Simulation summary

Formula & Symmetry & Method & on-site magnetic moment m_Cr [μ_B] & on-site magnetic moment m_Se [μ_B] \\
\hline
KCrSe2 & R-3m & r2SCAN meta-GGA & 3.01 & -0.11 \\